compound & method & remark & harmonic ΔG$_{ads}$ at 200 °C, 10 Pa [eV] & harmonic ΔG$_{ads}$ at 300 °C, 10 Pa [eV] & harmonic ΔG$_{ads}$ at 400 °C, 10 Pa [eV] \\
\hline
Co/Si-terminated CoSi$_{2}$(110) with adsorbed NO & optB88-vdW//rev-vdW-DF2 & the same calculation in rev-vdW-DF2 missed its lab check on binding energies & -0.96 & -0.72 & -0.49 \\
H$_{2}$O on W(110) & RPBE//rev-vdW-DF2 & the same calculation in rev-vdW-DF2 missed its lab check on binding energies & 0.76 & 0.97 & 1.18 \\
CH$_{2}$NH on Pt(111) & optB88-vdW//rev-vdW-DF2 & the same calculation in rev-vdW-DF2 missed its lab check on binding energies & -0.07 & 0.21 & 0.49 \\
C$_{2}$H$_{4}$ on Ir(211) & r²SCAN+rVV10//rev-vdW-DF2 & the same calculation in rev-vdW-DF2 missed its lab check on binding energies & -1.05 & -0.81 & -0.56 \\
MoO$_{2}$Cl on Si-terminated tetragonal MoSi$_{2}$(112) & optB88-vdW//rev-vdW-DF2 & the same calculation in rev-vdW-DF2 missed its lab check on binding energies; the surface itself rearranges & -3.26 & -2.96 & -2.67 \\
Ti(N(CH3)2)3Cp adsorbed on Si/Ti-terminated C54-TiSi2(131) (axes a < b < c) & rev-vdW-DF2 & this method missed its lab check on binding energies; some starts fell apart, so it may be short-lived & -0.51 & -0.19 & 0.13 \\
Co/Si-terminated CoSi(100) with adsorbed SiF$_{4}$ & r²SCAN+rVV10//rev-vdW-DF2 & the same calculation in rev-vdW-DF2 missed its lab check on binding energies; the slab's lower magnetic state isn't used & 0.75 & 0.95 & 1.16 \\
Hf/N-terminated HfN(100) with adsorbed HN(CH$_{3}$)$_{2}$ & rev-vdW-DF2 & this method missed its lab check on binding energies; the program warned about an electronic state & 0.07 & 0.32 & 0.57 \\
Al/Co-terminated CoAl(110) with adsorbed CH$_{3}$F & r²SCAN+rVV10//rev-vdW-DF2 & the same calculation in rev-vdW-DF2 missed its lab check on binding energies; the slab's lower magnetic state isn't used & 0.75 & 0.94 & 1.13 \\
Al/Rh-terminated RhAl(110) with adsorbed CH$_{2}$CCHCCH & RPBE//rev-vdW-DF2 & the same calculation in rev-vdW-DF2 missed its lab check on binding energies & -0.32 & 0.00 & 0.32 \\
surface-bound CH$_{2}$NH on aluminum-terminated RuAl(100) & rev-vdW-DF2 & this method missed its lab check on binding energies & -0.43 & -0.16 & 0.11 \\
Al(C2H5)3 adsorbed on Al-terminated θ-CuAl2(001) & rev-vdW-DF2 & this method missed its lab check on binding energies & 0.15 & 0.43 & 0.71 \\
Al(N(CH$_{3}$)$_{2}$)(CH$_{3}$)$_{2}$ adsorbed at the Al/Sc-terminated (111) face of Al$_{3}$Sc & optB88-vdW//rev-vdW-DF2 & the same calculation in rev-vdW-DF2 missed its lab check on binding energies & -0.19 & 0.12 & 0.42 \\
AlCpCl2 adsorbed on Al/Ni-terminated NiAl(110) & r²SCAN+rVV10//rev-vdW-DF2 & the same calculation in rev-vdW-DF2 missed its lab check on binding energies & -0.39 & -0.12 & 0.14 \\
atomic fluorine adsorbed on IrAl(110) exposing both Al and Ir atoms & optB88-vdW//rev-vdW-DF2 & the same calculation in rev-vdW-DF2 missed its lab check on binding energies & -3.61 & -3.41 & -3.21 \\
H$_{2}$O on Ni(111) & r²SCAN+rVV10//rev-vdW-DF2 & the same calculation in rev-vdW-DF2 missed its lab check on binding energies & 0.44 & 0.65 & 0.84 \\